1. amorphous InGaZnO₄ with a low mass density of 4.75 g cm⁻³, O atom (bonded to 2 In and 1 Ga; to 3 In and 1 Ga without the defect; 3.30 Å from the defect) at an O vacancy holding two H (charge +2; as one H on metal and a hydroxyl; the missing O was bonded to 2 In, 1 Ga and 1 Zn; nearest metals Zn at 2.0 Å, Ga at 2.1 Å, In at 2.6 Å, In at 2.7 Å and Ga at 3.3 Å): HSE06 on r2SCAN geometries (remark: such values missed their lab check; a learned potential made the glass) nuclear quadrupole coupling constant C_Q of ¹⁷O 2.42 MHz
2. non-crystalline In–Ga–Zn oxide with [In]:[Ga]:[Zn] = 5:1:3, O atom (bonded to 3 In and 1 Zn; 3.23 Å from the defect) at interstitial H (charge -1; as H on metal; nearest metals Zn at 1.7 Å, In at 1.9 Å, In at 2.9 Å, Zn at 3.1 Å and In at 3.5 Å): HSE06 on r2SCAN geometries (remark: such values missed their lab check; a learned potential made the glass; usually not the lowest form at this charge; includes a lasting rearrangement of the glass) nuclear quadrupole coupling constant C_Q of ¹⁷O 1.29 MHz
3. amorphous In-Ga-Zn oxide (In:Ga:Zn = 1:1:2), O atom (bonded to 2 In and 1 Zn; 3.45 Å from the defect) at an O vacancy (charge +2; the missing O was bonded to 2 In and 1 Ga; nearest metals In at 2.2 Å, Ga at 2.5 Å, In at 2.5 Å, Zn at 3.4 Å and In at 3.9 Å): HSE06 on r2SCAN geometries (remark: such values missed their lab check; a learned potential made the glass; includes a lasting rearrangement of the glass) nuclear quadrupole coupling constant C_Q of ¹⁷O 5.35 MHz
4. amorphous In-Ga-O with In:Ga = 3:1, O atom (bonded to 2 In and 1 Ga at 1.85 to 2.21 Å), melt-quench model no. 1, without defects: DFT-r2SCAN (remark: such values missed their lab check; a learned potential made the glass) nuclear quadrupole coupling constant C_Q of ¹⁷O 4.38 MHz, asymmetry parameter of the nuclear quadrupole interaction 0.08
5. non-crystalline In–Ga–Zn oxide with [In]:[Ga]:[Zn] = 2:2:1, O atom (bonded to 2 In and 2 Ga; 2.82 Å from the defect) at interstitial H (charge -1; as a hydroxyl; nearest metals Ga at 2.3 Å, In at 2.5 Å, In at 2.7 Å, In at 2.9 Å and Zn at 3.2 Å): LAK on r2SCAN geometries (remark: such values missed their lab check; a learned potential made the glass; metals trap two of the electrons, and in HSE06 such forms are almost never as stable as charge +1) nuclear quadrupole coupling constant C_Q of ¹⁷O -2.25 MHz
6. non-crystalline In–Ga–Zn oxide with [In]:[Ga]:[Zn] = 3:2:1, O atom (bonded to 1 In and 2 Ga; 3.98 Å from the defect) at interstitial H (charge -1; as a hydroxyl; nearest metals Ga at 2.4 Å, In at 2.8 Å, In at 2.9 Å, In at 3.1 Å and Ga at 3.1 Å): LAK on r2SCAN geometries (remark: such values missed their lab check; a learned potential made the glass; metals trap two of the electrons, and in HSE06 such forms are almost never as stable as charge +1; includes a lasting rearrangement of the glass) nuclear quadrupole coupling constant C_Q of ¹⁷O 5.83 MHz
7. amorphous In-Ga-Zn oxide (In:Ga:Zn = 4:1:1), O atom (bonded to 3 In; 3.74 Å from the defect) at interstitial H (charge -1; as a hydroxyl; nearest metals Ga at 2.5 Å, In at 2.6 Å, In at 2.7 Å, Ga at 2.8 Å and In at 3.1 Å): DFT-r2SCAN (remark: such values missed their lab check; a learned potential made the glass; metals trap two of the electrons, and in HSE06 such forms are almost never as stable as charge +1; includes a lasting rearrangement of the glass) nuclear quadrupole coupling constant C_Q of ¹⁷O 6.24 MHz, asymmetry parameter of the nuclear quadrupole interaction 0.74
8. amorphous In-Ga-Zn oxide (In:Ga:Zn = 4:2:3), O atom (bonded to 2 In, 1 Ga and 1 Zn; 3.61 Å from the defect) at an O vacancy holding one H (charge +1; as H on metal; the missing O was bonded to 1 In, 1 Ga and 2 Zn; nearest metals Zn at 1.8 Å, Zn at 2.1 Å, In at 2.5 Å, Ga at 2.9 Å and Zn at 3.4 Å): DFT-r2SCAN (remark: such values missed their lab check; a learned potential made the glass) nuclear quadrupole coupling constant C_Q of ¹⁷O -2.60 MHz, asymmetry parameter of the nuclear quadrupole interaction 0.87